Calculated properties

| compound | symmetry | method | calculated band gap Eg [eV] |
|---|---|---|---|
| orthorhombic scandium selenide (ScSe₅) | Cmcm | DFT-LDA | 0.00 |
| tetragonal Te₅O₄F₂₂ | I4₁/a | r²SCAN | 4.14 |
| monoclinic AgZnSe₂O₈ | C2/m | HSE | 1.82 |
| orthorhombic strontium magnesium germanide (SrMgGe) | Pnma | TASK | 0.87 |